Simulation summary

compound; symmetry; system; functional; remark; result
SiC; P63mc; slip by 1/3[1-100] on (0001), 6H polytype, in the glide set, with 2×10²⁰ free electrons per cm³; LDA on r2SCAN geometries; not checked against measurements; "unstable stacking fault energy γ_usf with relaxation only normal to the slip plane 3052 mJ/m²; γ-surface energy at the full slip vector, atoms relaxed only perpendicular to the slip plane -8.7 mJ/m²"
cadmium monosulfide; No. 216; slip by 1/2[1-10] on the (111) plane, in the glide set; PBEsol on r2SCAN geometries; not checked against measurements; γ_usf, relaxed parallel as well as perpendicular to the slip plane 631 mJ/m²